Simulation summary

BaSiF6 (P2/m) was studied in r2SCAN, where its mean bond length between the Si site and its 8 nearest neighbours equals 1.998 Å.